Computed values

At the r²SCAN level, the (010) surface of MnP-type IrSi (Pnma) (4.9 Å film) shows an electronic DOS in a window of about ±0.2 eV centered on the Fermi energy of 0.379 states/eV per atom. At the PBEsol level, VNbO₄ (100) (Cmm2, #35) (slab thickness = 9.9 Å) shows a mean nearest-neighbour distance of 1.872 Å, a film thickness t from the outermost nuclear positions of 9.099 Å and a min. internuclear distance of 1.701 Å. According to r²SCAN, a neutral vacant Li site in RbLiWO₄ (I-4, #82) (28-atom host supercell) has a total spin moment m_s of the cell of 1 Bohr magnetons and a maximum local spin moment of 0.121 Bohr magnetons. At the PBEsol level, Ru₂CuAl₆ (100) (C2/m, #12) (slab thickness = 4.2 Å) shows a computed band gap E_g of 0.00 eV.